| Compound | Case | Functional | Remark | log10(reaction probability per collision from the gas) at 300 °C, site blocking by the layer ignored |
|---|---|---|---|---|
| reaction Ru(C6H6)(tmm)* → Ru(C6H6)* + tmm* on Ru(0001) precovered with 3.1 tmm per nm² | 1.59 nm² cell, tmm: trimethylenemethane | harmonic transition-state theory on RPBE//rev-vdW-DF2 | only an estimate, as no saddle converged; may be too fast, as any rise to the separated fragments isn't counted | -70.9 |
| the reaction Mo((CH3)3CN)2Cl2* → Mo((CH3)3CN)2Cl* + Cl* on Mo(110) precovered with 11.4 O per nm² | 1.75 nm² cell | harmonic transition-state theory on optB88-vdW//rev-vdW-DF2 | the same calculation in rev-vdW-DF2 missed its lab check on clean surfaces' barriers; the layer has a lower arrangement that the search missed; the barrier may be too high, as the path starts above the reactants' lowest state; the layer rearranges into a higher form than its reference, and a lower one may exist; may be too fast, as any rise to the separated fragments isn't counted | 0.0 |